r2SCAN meta-GGA gives an O atom (bonded to 1 In, 1 Ga and 1 Zn; to 2 In and 1 Ga without the defect; 2.85 Å from the defect) at interstitial H (charge -1; as a hydroxyl; nearest metals Zn at 2.6 Å, In at 2.7 Å, In at 2.7 Å, Ga at 3.0 Å and Ga at 3.3 Å) in amorphous InGaZnO4 of low density (5.24 g/cm³) (remark: not checked against measurements; a learned potential made the glass; metals trap two of the electrons, and in HSE06 such forms are almost never as stable as charge +1; includes a lasting rearrangement of the glass; without the cell's charged background, about 0.2 eV higher per unit of positive charge; with the core hole its sign may differ) an initial-state oxygen 1s core-electron binding energy minus its mean value in the film without defects of -0.68 eV and an initial-state chemical shift of the O 1s XPS binding energy from the same atom's defect-free value of -1.03 eV.